DFT results

Compound & Case & Functional & Remark & Result \\
\hline
freestanding (110)-oriented Hf0.5Zr0.5O2 thin film 8 cation layers thick, cut from the ferroelectric orthorhombic Pca2_1 phase & P ∥ c, alternating Hf/Zr planes, 1×2 cell, clean & r2SCAN+rVV10 & this method missed its lab check & change from the bulk in the spacing between cation layers 1 and 2 (counted from the surface, mean of both faces) -17.8 %; change from the bulk in the spacing between cation layers 2 and 3 (counted from the surface, mean of both faces) 8.1 %; change from the bulk in the spacing between cation layers 3 and 4 (counted from the surface, mean of both faces) -5.9 %; change from the bulk in the spacing between cation layers 4 and 5 (counted from the surface, mean of both faces) 3.5 % \\
(103) TB in monoclinic HfO2 & - & r²SCAN & not checked against measurements; a lower structure may exist; may depend on the cell's size & work of separation to the crystal's plain, relaxed faces 2.79 J/m² \\
low quartz (silica) & oxygen vacancy (V_O), μ_tot(q = +2) = 0 μB, μ_tot(q = +1) = 1 μB & DD-r2SCAN & one charge is never the lowest (negative U); other motions may carry the capture; the carrier changes its orbital on the way; one vibration describes it poorly; such barriers missed their lab check, and real ones can be far lower & Marcus capture barrier (electron capture at charge +2) 0.77 eV \\
the gas-phase dissociative electron attachment e⁻ + AlMe3(SMe2) → AlMe3⁻ + Me2S & - & r2SCAN-D4//ωB97X-D3(BJ) & not checked against measurements & thermochemical threshold energy at 0 K 0.71 eV \\